First-principles data

gaseous Mn(hfac)2(C3H6O)2 (C3H6O has SMILES CC(C)=O) (from the crystal with space group Cc, an ordered model of a disordered crystal) was studied in r²SCAN on an unrelaxed geometry taken from a crystal, where its energy of the S = 3/2 state relative to the S = 5/2 state equals 142 kJ/mol and its energy of the S = 1/2 state relative to the S = 5/2 state equals 188 kJ/mol.